Simulation summary

Zn at a symmetric tilt GB (Σ11, GB plane (332), rotation axis [1-10]) in Mo (bcc), 1.07 solute atoms per nm² by r2SCAN meta-GGA (remark: this method missed its lab check) → E_seg at the most stable site (reference: most stable site in bulk Mo, negative = bound) -0.66 eV